Calculated properties

Nd$_{2}$Co$_{2}$Al (Immm), at 20 GPa / PBEsol / length of lattice vector a: 4.087 Å / length of lattice vector b: 5.189 Å / c lattice constant: 7.131 Å / crystallographic density D$_{x}$: 9.516 g/cc / mean nearest-neighbour distance: 2.474 Å / minimum first-shell distance around Co: 2.424 Å
SnPb4S2Te3 (I4mm) / SCAN+rVV10 / calculated E$_{gap}$: 0.2 eV
HfSnO$_{4}$ (P$\bar{4}$m2) / r2SCAN / electron effective mass: 0.31 m_e
VZr5C6 (C2/m) / LDA (remark: doubtful: it includes the strain energy of another functional's geometry) / heat of formation: -0.8 eV atom⁻¹
ScPdCu3Ni (R3m) / HSE06 / electronic density of states near the Fermi level (within about 0.2 eV): 0.281 states/eV per atom
Ca$_{4}$N$_{2}$Se (Cmcm) / r2SCAN / V/N: 20 Å3/atom
Sn$_{2}$BiSbSe$_{5}$ (Cmc2$_{1}$) / r2SCAN / calculated E$_{gap}$: 0.2 eV
Hf$_{2}$SnS$_{4}$Se$_{2}$ (P3m1) / SevenNet-l3i5+D3(BJ) (machine-learned potential) / heat of formation: -1.2 eV atom⁻¹
Cd3ZnTe2Se2 (Cm), P1 order with 50% unlike pairs / vdW-DF (remark: doubtful: it includes the strain energy of another functional's geometry) / ΔE vs. C2 order: 1.701 meV per atom
Ta$_{2}$MnPt$_{9}$ (P4/mmm) / r2SCAN / elastic tensor component C$_{13}$: 195.0 GPa / elastic tensor component C$_{33}$: 362.4 GPa / elastic tensor component C$_{44}$: 133.8 GPa / maximum local spin moment: 4.396 μ_B / Poisson's ratio ν$_{H}$ in the Hill approximation: 0.305 / isotropic aggregate V$_{P}$: 4.580 km/s
ordered Ge$_{0.5}$Si$_{0.5}$O$_{2}$ (P$\bar{4}$2$_{1}$m), -1.6% biaxial strain in the (100) plane / rigid-ion Morse (force field) / strain energy: 8.470 meV per atom / average in-plane stress (σ$_{xx}$ + σ$_{yy}$)/2 (tensile > 0): -9.711 GPa
Ge3P4 (P-43m) / PBEsol+D3 / V/N: 19 Å3/atom
Mn2PtPdNi2 (P4/mmm), at 2 GPa / vdW-DF-cx / electronic density of states near the Fermi level (within about 0.2 eV): 1.048 states/eV per atom / spin polarization ratio near the Fermi energy: -11.91 % / maximum local spin moment: 3.481 μ_B
GaAlPSb (P-4m2) / WC / V/N: 24 Å3/atom
Al$_{2}$GeSe (I$\bar{4}$2d) / PBEsol (remark: without LO-TO splitting) / top zone-centre optical mode: 387 cm⁻¹
MgBi2O4 (C2/m), on the lattice of CdBi2O4 / HSE06 / mean nearest-neighbour distance: 2.201 Å / average distance from the Mg site to its 6 nearest neighbors: 2.280 Å
Ti$_{3}$Pd$_{4}$Si$_{4}$ (Immm) / r2SCAN / heat of formation: -0.7 eV atom⁻¹
δ-AuSn, +1.5% uniaxial strain along [0001] / AM05 / electronic density of states near the Fermi level (within about 0.2 eV): 0.335 states/eV per atom / mean magnitude of the group velocity on the Fermi surface: 11.64 10⁵ m/s
Sr2Ca2Bi2Se (I4/mmm), at 1 GPa / HSE06 / V/N: 35 Å3/atom
HfMo$_{5}$ (Cmmm) / PBEsol / electronic density of states near the Fermi level (within about 0.2 eV): 0.466 states/eV per atom / G$_{VRH}$: 107.6 GPa / Young's modulus (Voigt–Reuss–Hill average): 281.3 GPa / Poisson's ratio ν$_{H}$ in the Hill approximation: 0.307 / isotropic aggregate V$_{P}$: 5.826 km/s / polycrystalline transverse sound velocity: 3.072 km/s
Sn$_{3}$Bi$_{2}$Se$_{3}$Te$_{3}$ (C2/m), +2% biaxial strain in the (010) plane / HSE06 / calculated E$_{gap}$: 0.0 eV
Nb$_{2}$MoCu (P4/mmm) / PBEsol / V/N: 16 Å3/atom
CsPtO6I (P312) / PBEsol (remark: without LO-TO splitting) / top zone-centre optical mode: 640 cm⁻¹
Fe2Pd8Ni (C2/m) / MACE-MPA-0 (machine-learned potential) / frequency of the lowest Γ-point optical mode (negative values denote imaginary frequencies): 79.74 cm⁻¹
Sc$_{2}$In$_{3}$Ga$_{2}$N$_{7}$ (I4mm) / PBEsol / electronic density of states near the Fermi level (within about 0.4 eV): 0.082 states/eV per atom
Y$_{3}$CuSe$_{6}$ (P$\bar{1}$), +1% uniaxial strain along [001] / PET-MAD-S 1.6 (machine-learned potential) / strain energy: 0.432 meV per atom / uniaxial stress (tension positive): 0.549 GPa
Fe$_{2}$AlSe$_{2}$ (I4/mmm) / revTPSS / electronic density of states near the Fermi level (within about 0.2 eV): 0.355 states/eV per atom / spin polarization ratio near the Fermi energy: 30.91 % / maximum local spin moment: 2.681 μ_B
B2 AgLa / PBEsol (remark: doubtful: the average over energy may be far from the value at the Fermi level itself, and can even change the other way) / electronic density of states near the Fermi level (within about 0.2 eV): 1.064 states/eV per atom
Cd$_{3}$PbTe$_{4}$ (P$\bar{4}$3m) / PBEsol / V/N: 37 Å3/atom
RaSr4O5 (C2/m) / PET-MAD-S 1.6 (machine-learned potential) / frequency of the lowest Γ-point optical mode (negative values denote imaginary frequencies): 59.68 cm⁻¹
SrCaSiO$_{4}$ (Cmcm) / PBEsol / heat of formation: -3.0 eV atom⁻¹
Ti2Co3NiSiGe3 (P1), -1% uniaxial strain along [100] / r2SCAN / V/N: 13 Å3/atom